HfAlLaBaO$_6$ (#216) by HSEsol => calculated smallest direct band-gap energy E$_g$,dir 5.10 eV, volumetric mass density 7.80 g/cm3, energy above the convex hull of competing phases 105 meV atom⁻¹
Cs2La2Ti3O10 (C2/c) by r²SCAN+U+rVV10 => volumetric mass density 5.77 g/cm3, energy above the convex hull of competing phases -22 meV atom⁻¹